Calculated properties

NbTcS4 (space group Pm) was studied in HSE06+D3, where its energy of formation equals -1.06 eV per atom.
Within r2SCAN+D4, at 0 K, by one route, BiSeBr (space group No. 62) is found to have a spontaneous polarisation of 0 μC/cm².
WCs2O2Cl4 (space group No. 44) was studied in DFT-r2SCAN, where its net moment equals 0.00 μB per atom.
Within DFT-r2SCAN, a Si13As9(001) slab (space group No. 12) is found to have a work function of 5.02 eV.